{"formula": "tetragonal PtGe3O8", "sg": "P-42_1m", "xc": "r2SCAN meta-GGA", "formation enthalpy [eV/atom]": -1.52}
{"formula": "tetragonal RbNaAgSbSe4", "sg": "I-4", "xc": "HSE06 hybrid DFT", "theoretical minimum direct band gap [eV]": 1.97}
{"formula": "rhombohedral SiTe2", "sg": "R3", "xc": "HISS", "band gap calculated with HISS [eV]": 2.22, "theoretical Eg^dir − Eg (HISS) [eV]": 0.21}
{"formula": "monoclinic Cs3Rh2Se4", "sg": "C2/c", "xc": "r2SCAN meta-GGA", "magnetization M [μB/atom]": 0.00}
{"formula": "tetragonal BaFe2B2", "sg": "I4/mmm", "xc": "r2SCAN meta-GGA", "remark": "the magnetic order is undecided", "largest site-resolved magnetic moment [Bohr magnetons]": 1.30, "μ0M [T]": 0.00, "modulus of the electron spin polarization P(EF) [%]": 0.00, "energy by which FM order is favored over the best competing order [meV per magnetic atom]": -0.8}
{"formula": "monoclinic PtW7F48", "sg": "Pm", "xc": "r²SCAN+rVV10", "V/N [Å³ per atom]": 13.5}
{"formula": "orthorhombic AlSi2C2N", "sg": "Cmc2_1", "xc": "r²SCAN+rVV10", "G-modulus [GPa]": 170, "modulus of elasticity [GPa]": 405}
{"formula": "monoclinic LaSmGaAlO6", "sg": "Pc", "xc": "r2SCAN meta-GGA", "mass density [g/cm^3]": 7.18, "formation energy with respect to competing phases [meV atom⁻¹]": 21}